DFT results

DFT (r2SCAN) run on tetragonal P42/nmc phase of ZrO2 with Mg on 3.12% of the cation sublattice, 1.56% of O sites vacant for charge compensation and a further 1.56% vacant without compensation, stress-free, one quasi-random Zr31MgO62 cell (remark: the same calculation in r2SCAN+rVV10 missed its lab check) finished: average clamped static dielectric constant = 50.6, lowest eigenvalue of the clamped static dielectric tensor = 19.6, middle principal static relative permittivity at fixed strain = 65.6, largest eigenvalue of the static dielectric tensor at fixed strain = 66.6
BEEF-vdW + harmonic transition-state theory on rescaled rev-vdW-DF2 geometries and vibrations run on nitrogen diffusion from below toward the Mo(111) surface, the most weakly bound atom of an adsorbed layer of 5.8 N atoms/nm² (3 per cell), with the others left on the surface, from its most stable site 2.15 to 4.3 Å deep to that up to 2.15 Å deep (remark: not checked against measurements) finished: log₁₀ rate constant (s⁻¹) at 200 °C = 0.1, log₁₀ rate constant (s⁻¹) at 300 °C = 2.3, log₁₀ rate constant (s⁻¹) at 400 °C = 3.9
hybrid DFT (HSE06) run on Ge self-diffusion along the Σ9 (221)[1-10] symmetric tilt grain boundary in diamond-cubic Ge, charge 0 (remark: not checked against measurements) finished: activation enthalpy of diffusion in the [1-10] direction, including any defect formation enthalpy = 3.31 eV, activation enthalpy of diffusion in the [11-4] direction, including any defect formation enthalpy = 3.78 eV, activation energy in the easiest direction minus the bulk value = -0.35 eV
HISS run on •Ge≡Ge3 defect near the HfO2/Ge(001) interface, 0.7 Å into the Ge from interface 2, the lower (001) face of Ge against HfO2, total charge 0, reaction: Ge• + HF → Ge-F + H (remark: one path at one site in one model; an end point may not be fully relaxed; not checked against measurements) finished: ΔE of reaction, isolated reactants to isolated products = 1.00 eV